Compound, Symmetry, Method, Modulus of rigidity (G) [GPa], Young's modulus of elasticity [GPa]
Sc2Be2CO3, "P2_1, #4", r²SCAN, 101, 245
Ni2TcB2, "C2/m, #12", r²SCAN, 127, 332